First-principles data

With HSE06 hybrid DFT, we obtain for V_O with added S near the a-SiO2/a-InGaZnO4 interface (distance from interface 1 into the amorphous SiO2: 0.3 Å) (remark: one site in one model; shallow levels aren't counted; the passivant doesn't stay bonded at the defect; includes a wider rearrangement of the stack; a more oxidized form may be more stable; a charge that is stable in HSE06 wasn't tried in r2SCAN; its depth differs with its charge) a stable charge with the Fermi level at the VBM of amorphous InGaZnO4 of 5 e and a stable charge with the Fermi level at the CBM of amorphous InGaZnO4 of 0.00 e.